Simulation summary

formula & space group & case & theory & remark & result \\
\hline
In₃Ga₄P₅As₂ & Cm, no. 8 & - & HSE06 & - & theoretical widest band gap in the vicinity of the Fermi level 1.086 eV; theoretical gap between the highest occupied and lowest unoccupied levels 1.086 eV \\
cinnabar HgTe & - & Pt(Hg), substituted fraction x = 1/12 & HSE06 & doubtful: it includes the strain energy of another functional's geometry & substitution energy 0.5 eV \\